a mean-field microkinetic model on optB88-vdW//rev-vdW-DF2 (worse than guessing on published processes) gives the thermal ALD cycle Ir(CH2CHCH2)(CO)3 / purge / O2 / purge for Ir on Ir(100) (doses: 10 Pa for 2 s then 100 Pa for 10 s, with 5 s purges) (remark: this model missed its lab check; the precursor already loosens a ligand as it lands; the model has no sink for the precursor's carbon, so any that stays limits growth; self-limited growth) a net growth per cycle (GPC) of Ir at 200 °C of 4.9 atoms/nm².